DFT results

MACE-MPA-0 (machine-learned potential) predicts that AlGa7PAs7 in Cm has a Debye temperature from elastic constants of 312.5 K.